Within transition-state theory on optB88-vdW//r²SCAN+rVV10, 1-hexyne adsorbed on OH-terminated amorphous SiO2 (4.1 OH nm⁻²) (supercell area of 1.45 nm²) (remark: not checked against measurements; one patch of a glass that a learned potential made; the slab has a lower form) is found to have an Arrhenius Ea for molecular desorption at 250 °C of 1.03 eV, a log10 of the molecular desorption rate constant in s⁻¹ at 150 °C of 5.0, a log10 of the molecular desorption rate constant in s⁻¹ at 250 °C of 7.3, a log10 of the molecular desorption rate constant in s⁻¹ at 350 °C of 8.9 and a log10 of the molecular desorption rate constant in s⁻¹ at 450 °C of 10.0.